## an SnS-type monolayer of SnSiSeTe (Si and Te above, Sn and Se below), relaxed from a polar start
DFT-LDA results
remark: not checked against measurements; another form is lower than the polar one
cation effective charge over the full polar displacement: 7.2 e